Simulation summary

Al2CS (space group R3m), (11-20) surface, 6.9 Å film by PBEsol+D3(BJ) => ionization energy 4.9 eV
tetragonal BaSrTiSnO6 (space group I-4) by PET-OMat-S (machine-learned potential) => volume 13 Å³ per atom
orthorhombic TiMoSi4(110) slab (space group F222), 4.1 Å film by DFT (PBEsol) => density of states within about 0.2 eV of the Fermi level 0.487 states/eV per atom
ordered GaSe0.5S0.5, atomically thin sheet by DFT-LDA (remark: doubtful) => electron affinity 4.3 eV
orthorhombic platinum digermanide (space group Pnnm) by DFT-LDA => density of states within about 0.2 eV of the Fermi level 0.353 states/eV per atom
GaAl5As4Sb2 (space group P1), neutral As-on-Al antisite (site 3 of 5), 24-atom cell by DFT (PBEsol) => mean outward shift of the defect site's first shell of neighbours 0.115 Å, largest shift of a host atom 0.125 Å
rhombohedral ordered Mg0.5Zn0.5O (space group R-3m), Ga incorporated on the Zn sublattice (Ga_Zn), 1 in 8 by r2SCAN meta-GGA => substitution energy 1.4 eV
orthorhombic tungsten telluride, neutral W vacancy (V_W) (site 1 of 2), 24-atom cell, Te-rich by PBE+D3(BJ) => formation energy 1.5 eV